- Rb3Cr7O12 in C2/m: HSE06 calculated band gap 4.02 eV
- Sc3Co in Pnma: r2SCAN volume 20.1 Å³/atom
- Be2InAsTe2 in Cmc21: r2SCAN+rVV10 calculated band gap 1.71 eV
- Zn5Ni24MnO30 in C2/m: r2SCAN+U largest atomic moment 4.18 μB, magnetisation 0.00 T, lead of parallel spins over the best other order -84 meV per magnetic atom
- TaMoS in P4/nmm: r2SCAN calculated band gap 0.00 eV
- Yb2ScTaO6 in P21/c: r2SCANh net magnetic moment 0.00 μB/atom
- ZnBeSnGeN4(0 1 0) in Pc: r2SCAN ionization energy 5.16 eV
- MgTi3C2N2 in P63/mmc, nonmagnetic calculation: r2SCAN density 4.56 g/cm³, cohesive energy 6.28 eV/atom, states at Fermi level 0.115 per eV per atom
- terbium sesquibromide in C2/m: r2SCAN+rVV10 mean surface energy of the equilibrium shape 0.26 J/m², share of the equilibrium shape on its main form of face 45 %, flatness of the equilibrium shape 1.62, elongation of the equilibrium shape 2.85, sphericity of the equilibrium shape 0.73, formation energy of a 5 nm particle -1.692 eV per atom
- Li4Ca2Cu6As4S13(1 1 0) in I-42m: r2SCAN surface energy 0.41 J/m2
- Sr2TaO4Cl in Pbcm: r2SCAN density 4.99 g/cm³, energy above competing phases 49 meV/atom, cohesive energy 6.21 eV/atom
- CrW5O18 in P21: r2SCAN formation energy -2.18 eV/atom
- Al4SiC4 in Pmmn: r2SCAN net magnetic moment 0.00 μB/atom
- CuHgBe2AlTe5 in C222: r2SCAN shear modulus 27 GPa, Young's modulus 70 GPa
- Co3NiPt4(1 1 2) in P4mm: r2SCAN surface energy 1.87 J/m2
- Co2HfTe2 in P-3m1: r2SCAN density 8.08 g/cm³, cohesive energy 4.37 eV/atom, states at Fermi level 0.351 per eV per atom
- YSn2Ge(0 1 0) in Cmcm: r2SCAN surface energy 0.85 J/m2
- Ni2ZnGe in Fm-3m: PBEsol formation energy -0.28 eV/atom
- Sr9Ag3Ir8O36 in R3: r2SCAN formation energy -1.49 eV/atom
- Be11PtSe12 in Fdd2: r2SCAN density 3.57 g/cm³, energy above competing phases 443 meV/atom, cohesive energy 3.69 eV/atom
- Ba2PtGeBN in Imm2: r2SCAN+rVV10 net magnetic moment 0.00 μB/atom
- In3AlSb2As2 in C2: r2SCAN+rVV10 volume 29.7 Å³/atom
- Na2Hf2Al6C7 in P-3m1: r2SCAN density 4.71 g/cm³, energy above competing phases 94 meV/atom, cohesive energy 5.58 eV/atom, states at Fermi level 0.24 per eV per atom
- Bi3IrSi4Te12 in R3: r2SCAN+rVV10 net magnetic moment 0.00 μB/atom
- ZrMnNi4(1 0 0) in F-43m: r2SCAN work function 4.39 eV
- Mg2Ni3Ge in R-3m: r2SCAN density 6.12 g/cm³, energy above competing phases -56 meV/atom, cohesive energy 3.90 eV/atom, states at Fermi level 0.38 per eV per atom
- V2W(21-30) in P-3m1: r2SCAN work function 4.51 eV
- KCuHfSe3(1 0 1) in Pnma: r2SCAN surface energy 0.39 J/m2
- Ca2YRe2Co2Si4 in I-4m2: r2SCAN density 6.45 g/cm³, cohesive energy 5.15 eV/atom, states at Fermi level 0.577 per eV per atom
- K2SrTeI2 in Ibam: r2SCAN+rVV10 net magnetic moment 0.00 μB/atom
- Ti9GeS16 in P-3m1: r2SCAN formation energy -1.43 eV/atom
- Hf4C3N in R-3m: r2SCAN shear modulus 201 GPa, Young's modulus 476 GPa